First-principles data

| Crystal | Symmetry | Functional | Magnetic moment per atom [μB/atom] |
|---|---|---|---|
| PbCe2ThGe4O16 | No. 5 | r²SCAN | 0.00 |
| SrGd7Sc8HO15 | No. 8 | HSE06 | 0.22 |
| Sr3Cu2Ge3 | No. 63 | r²SCAN | 0.00 |
| La2HfO5 | Pnma | HSE06 | 0.00 |
| Bi2InTaO7 | No. 74 | HSE06 | 0.00 |
| NaCa12Sn4SbTe18 | No. 99 | r²SCAN | 0.00 |
| ordered AgBiSe0.5S1.5 | No. 44 | r2SCAN+rVV10 | 0.00 |
| BiSbTeSe2 | No. 160 | r2SCAN+rVV10 | 0.00 |
| silver aluminum disulfide | No. 33 | HSE06 | 0.00 |
| Ti2SiN | No. 194 | r²SCAN | 0.00 |
| InGaO3 | No. 160 | r²SCAN | 0.00 |
| Li2CaMg4Al2N6 | No. 2 | r²SCAN | 0.00 |
| Ca15BeO16 | No. 216 | r2SCAN0 | 0.00 |
| PbHg2Sc3Hf3N5 | No. 156 | r²SCAN | 0.00 |
| D022-TiGa3 | - | r²SCAN | 0.00 |
| Na2ZnGeS4 | No. 7 | r²SCAN | 0.00 |